amorphous InGaZnO4 bearing 6.9 OH groups per square nanometer, surface Ga atom (bonded to 4 O; 4.7 Å below the adsorbate-free surface's top heavy atom) beside the adsorbed product of the step O-H* + O-AlMeCl* → (O)2AlCl* + CH4 (earlier: AlMe2Cl monomer binds at O-H and loses Me as CH4), coverage 0.86 per nm² by r²SCAN ΔSCF on r²SCAN+rVV10 geometries (remark: its lab check passed, but had no case like this; one small patch, and a learned potential made the glass; the surface is metastable, as it has a lower form; the product may have lower forms) => Ga 2p3/2 chemical shift referenced to the substrate's own Ga 2p3/2 line -0.21 eV, initial-state Ga 2p3/2 chemical shift referenced to the substrate signal -0.31 eV, Ga 2p3/2 core-level shift from the substrate line (final-state part only) 0.10 eV
pristine GaN (10-10) facet, surface Ga atom (bonded to 3 N, and to Cl of the adsorbate; 0.1 Å below the adsorbate-free surface's top heavy atom) beside intact adsorbed SiMe3Cl, coverage 1.01 per nm² by HSE06 ΔSCF on r²SCAN+rVV10 geometries (remark: its lab check passed, but had no case like this; at best metastable, as a reacted form is lower) => Ga 2p3/2 chemical shift referenced to the substrate's own Ga 2p3/2 line 0.63 eV